First-principles data

Crystal & Space group & Case & Theory & Remark & Result \\
\hline
C1 Ge1 Pb1 Te1 & R3m & - & rev-vdW-DF2 & - & density of states N(E) averaged over approximately E$_{F}$ ± 0.2 eV 0.242 states/eV per atom; average Fermi velocity 12.36 10⁵ m/s \\
Co1 Fe1 Ni1 (11$\bar{2}$0) surface & P3m1 & 4.0-Å-thick slab & DFT-PBE & - & density of states N(E) averaged over approximately E$_{F}$ ± 0.2 eV 1.021 states/eV per atom; spin polarization around the Fermi energy -70.03 %; largest atomic spin magnetic moment 2.843 μ_B \\
Al5 Ga1 & C2/m & - & DFT-PBEsol & - & density of states N(E) averaged over approximately E$_{F}$ ± 0.2 eV 0.405 states/eV per atom \\
Hf1 S2 Se2 Sn1 & P2/m & - & LDA (VWN) & - & density of states N(E) averaged over approximately E$_{F}$ ± 0.2 eV 0.219 states/eV per atom \\
palladium monosilicide & Pmmn & - & DFT-PBEsol & - & density of states N(E) averaged over approximately E$_{F}$ ± 0.2 eV 0.247 states/eV per atom; average Fermi velocity 7.270 10⁵ m/s \\
CrB-type calcium monosilicide (001) surface & - & 9.7-Å-thick slab & r²SCAN+D3(BJ) & doubtful & density of states N(E) averaged over approximately E$_{F}$ ± 0.2 eV 0.210 states/eV per atom \\
tantalum monophosphide (11$\bar{2}$0) surface & P$\bar{6}$m2 & 16.4-Å-thick slab & DFT-PBE & - & density of states N(E) averaged over approximately E$_{F}$ ± 0.2 eV 0.358 states/eV per atom \\
Al3 Pt2 (10$\bar{1}$0) surface & P$\bar{3}$m1 & 3.6-Å-thick slab & r²SCAN+D3(BJ)-ATM & - & density of states N(E) averaged over approximately E$_{F}$ ± 0.2 eV 0.487 states/eV per atom \\
Fe5 Ni2 & C2/m & - & DFT-PBEsol & - & density of states N(E) averaged over approximately E$_{F}$ ± 0.2 eV 1.075 states/eV per atom; spin polarization around the Fermi energy -12.84 %; largest atomic spin magnetic moment 2.365 μ_B \\
Mg2 Zn1 (101) surface & I4/mmm & 12.4-Å-thick slab & DFT-PBE & doubtful & density of states N(E) averaged over approximately E$_{F}$ ± 0.2 eV 0.422 states/eV per atom \\
Hf1 Ni1 & - & slab cut parallel to the (001) plane, roughly 10 angstroms thick & PW91 & - & density of states N(E) averaged over approximately E$_{F}$ ± 0.2 eV 0.806 states/eV per atom \\
Al3 Ru2 (001) surface & I4/mmm & 7.1-Å-thick slab & DFT (LDA) & doubtful & density of states N(E) averaged over approximately E$_{F}$ ± 0.2 eV 0.218 states/eV per atom \\